Calculated properties

ordered In2.5Al0.5As0.5P3.5 (#160), biaxial ε∥ = -3%, (0001) plane; r2SCAN; mean density of states in a window of roughly ±0.4 eV centred on EF 0.175 states/eV per atom; E(ε) − E(0) 22.73 meV/atom; ⟨σ∥⟩ (tension positive) -5.106 GPa
Cu4S (#114); r2SCAN (remark: doubtful); mean density of states in a window of roughly ±0.4 eV centred on EF 0.190 states/eV per atom
Si5Se5S (#8), cell parameters taken from Ge5Se5S; HSE06; mean density of states in a window of roughly ±0.4 eV centred on EF 0.275 states/eV per atom
Mo2ReSnS8 (#38); rVV10; mean density of states in a window of roughly ±0.4 eV centred on EF 0.310 states/eV per atom